Ti2SiAsTe2 (P-4m2) was studied in rVV10, where its computed band gap equals 0.00 eV. Within rMS-RPBEl, the TaFeRhZn(110) surface (F-43m) (thickness t = 10.6 Å) is found to have a computed band gap of 0.00 eV. NbCr2Se5S (Cm) was studied in PBEsol+DMFT, where its computed band gap equals 0.00 eV. Within HISS, TlCdSbBr6 (P312) is found to have a computed band gap of 3.55 eV. Ba2LuWO6 (Fm-3m) was studied in HISS, where its computed band gap equals 0.00 eV. Within HSE06, the Ti2AlO5(001) surface (Cmcm) (thickness t = 9.7 Å) (remark: doubtful) is found to have a computed band gap of 0.33 eV. Ta4V4Pd (Cm) was studied in r2SCAN, where its computed band gap equals 0.00 eV. Within HSE06, the (100) surface of Fe7Ir (I4/mmm) (4.0 Å film) is found to have a computed band gap of 0.00 eV. The (10-10) surface of Sc6MnAs2 (P-62m) (12.5 Å film) was studied in HSE06, where its computed band gap equals 0.00 eV. Within LDA, BaSrAl2 (Cmcm) is found to have a computed band gap of 0.00 eV. Within HSE06, the Ti3Pt2PdZn2Al(010) surface (Amm2) (thickness t = 19.3 Å) is found to have a computed band gap of 0.00 eV. Sn2S2SeTe (Pm) was studied in HSE06+D3(BJ), where its computed band gap equals 0.47 eV. the ZrTi3Nb3(100) surface (P21/m) (thickness t = 13.3 Å) was studied in PBEsol, where its computed band gap equals 0.00 eV. Within PBEsol+DMFT, VCr3Pt12 (Im-3m) is found to have a computed band gap of 0.00 eV. Sc6PtSe2 (P-62m) was studied in HSEsol, where its computed band gap equals 0.00 eV. Within M06-SX, Ca6SeS5 (C2/m) is found to have a computed band gap of 3.56 eV.